Calculated properties

At the DFT-r2SCAN level, Hf$_{2}$ZrCN$_{2}$ (space group Immm, No. 71) shows a density of states within about 0.2 eV of the Fermi level of 0.260 states/eV per atom.
At the DFT-HSE06 level, a (11$\bar{2}$0) slab of Pb$_{4}$SnSe$_{4}$Te (space group R$\bar{3}$m, No. 166) (8.7 Å thick film) shows an ionization energy of 4.84 eV.
According to PET-OMat-S (machine-learned potential), the (11-20) surface of MgCdZn2Te4 (space group R3m) (8.8 Å film) has a surface energy of 0.21 J/m2.
At the DFT-PBEsol level, a (100) slab of GdCoSi$_{3}$ (space group I4mm, No. 107) (4.0 Å thick film) shows a work function of 4.35 eV.
At the DFT-r2SCAN level, a (111) film of Rb2ZrBr6 (about 12 Å thick (on the ordered crystal's own axes), with Tl for the outermost Rb) shows a calculated smallest direct gap of 3.122 eV.
At the BLYP level, Y$_{4}$SiAs$_{2}$Se (space group I$\bar{4}$m2, No. 119) shows a density of states within about 0.4 eV of the Fermi level of 0.206 states/eV per atom.
According to DFT-r2SCAN, Fe substituting for Sn in α-Sn (space group Fd-3m) (12.5% Fe) has a lattice constant a of 6.439 Å, a mean distance from the doped site to its 4 nearest neighbours of 2.650 Å and a change in volume per atom of -5.696 %.
According to DFT-r2SCAN, Na substituting for Ti (7-fold site) in Ti5Se4 (space group I4/m) (20% Na) (remark: doubtful) has a change in volume per atom of 15.06 %.